First-principles data

| Compound | Space group | Case | Theory | Remark | Strain normal to the (110) plane [%] |
|---|---|---|---|---|---|
| ordered Hg0.5Zn0.5Te | P-4m2, tetragonal | +3% equibiaxial strain in (110) | GGA-PBE | - | -3.709 |
| TaNbC2 | P4/mmm | -1.5% biaxial strain in the (110) plane | GGA-PBEsol | - | 0.452 |
| TiHf3CN3 | P4mm, tetragonal | +1% equibiaxial strain in (110) | r2SCAN meta-GGA | - | -0.427 |
| MnCuSb | I-4m2, tetragonal | +0.75% equibiaxial strain in (110) | GGA-PBEsol | - | -0.944 |
| ScNaK2F6 | P4/mmm, tetragonal | +1.6% equibiaxial strain in (110) | GGA-PBE | - | -0.801 |
| BaNa2NBr | P4/mmm, tetragonal | +2% equibiaxial strain in (110) | GGA-PBEsol | - | -0.778 |
| TiNiSi2 | P4/mmm | -0.75% biaxial strain in the (110) plane | GGA-PBEsol | - | 0.587 |
| Cs2SiCl2F4 | I4/mmm, tetragonal | +0.5% equibiaxial strain in (110) | r2SCAN meta-GGA | - | -0.380 |
| NiLiO2 | P4/mmm, tetragonal | +0.75% equibiaxial strain in (110) | GGA-PBE | doubtful | -0.625 |
| LaAgPbSb | P4/nmm | +1.5% biaxial strain in the (110) plane | GGA-PBE | - | -1.150 |
| ZrHfBa2O6 | P4/mmm, tetragonal | -2.4% equibiaxial strain in (110) | GGA-PBEsol | - | 1.675 |
| NbK3O8 | I-42m, tetragonal | +2% equibiaxial strain in (110) | GGA-PBEsol | - | -1.627 |